| Formula | Symmetry | Method | Magnetic moment [μB/atom] |
|---|---|---|---|
| orthorhombic K$_{3}$NaNi$_{2}$As$_{4}$ | Pmmn | r²SCAN+rVV10 | 0.00 |
| VW2Ir4Ga | Pmm2 | DFT-r2SCAN | 0.00 |
| hexagonal Rb$_{2}$LiScF$_{6}$ | P6$_{3}$mc | DFT-r2SCAN | 0.00 |
| orthorhombic LiMg$_{3}$PbBi | Pmm2 | DFT-r2SCAN | 0.00 |